unsupported 6-cation-layer (001) slab cleaved from ferroelectric o-HfO2 (Pca21), polar axis c, with 1 HF taken up on each face per 26 Å² cell, faces named by its polarization as cut
functional: PBEsol on r2SCAN+rVV10 geometries
remark: not checked against measurements; the film left that phase as it relaxed, and what it became depends on the search
excess energy per surface area (mean of both faces, relative to the crystal and free HF at 0 K): 0.254 J/m²
energy relative to the bulk monoclinic (P21/c) phase and free HF at 0 K: 129.1 meV per cation